| Compound | Symmetry | System | Method | Density of states within about 0.2 eV of the Fermi level [states/eV per atom] | Energy relative to the unstrained cell [meV/atom] | Shear stress [GPa] |
|---|---|---|---|---|---|---|
| Si₇C | Amm2 | +1.12% shear strain between [100] and [001] | vdW-DF-cx | 0.098 | 0.523 | 0.832 |